Simulation summary

## bare Si(100), with buckled dimers (p(2×2)) versus dried amorphous SiO2, with strained, exposed Si and 1.4 free OH per nm², initial uptake of SiHCl3 with no inhibitor, precursor at 10 Pa
transition-state theory on optB88-vdW//r2SCAN+rVV10 (no better than guessing on published processes) results
remark: r2SCAN+rVV10 missed its lab check on sticking probabilities; first steps on ideal surfaces, not a film's selectivity; one patch of a glass that a learned potential made; the limits are for a further step that takes 1 s or no time; the slab has a lower form; this approach missed its lab check on selectivity; uptake on dried SiO2 may be too high
lower limit of log10 of the uptake rate on bare Si over that on dried SiO2 (400 °C): 0.5
lower limit of log10 of the uptake rate on bare Si over that on dried SiO2 (500 °C): 0.5
lower limit of log10 of the uptake rate on bare Si over that on dried SiO2 (600 °C): 0.2
upper limit of log10 of the uptake rate on bare Si over that on dried SiO2 (400 °C): 3.4
upper limit of log10 of the uptake rate on bare Si over that on dried SiO2 (500 °C): 3.8
upper limit of log10 of the uptake rate on bare Si over that on dried SiO2 (600 °C): 3.1